DFT results

Within AK13, ZrGeO4 (P4/nbm) (remark: doubtful) is found to have a hole eff. mass (directional harmonic avg.) of 2.583 m_0. rhombohedral Mn₂SbBi (R3̄m) was studied in PBEsol, where its lowest zone-center optical phonon frequency (negative if imaginary) equals 90.79 cm^-1. Within HSE12, monoclinic Pb₂SrCaSe₄ (P2/m) is found to have a calculated direct band gap of 2.274 eV. trigonal Pd₂AuTe₆ (P3̄1m) (P3̄1m-ordered, unlike-pair fraction 33%) was studied in SevenNet-l3i5 (machine-learned potential), where its E_rel (reference: P3̄1m ordering, 67% unlike pairs) equals 2.535 meV/atom.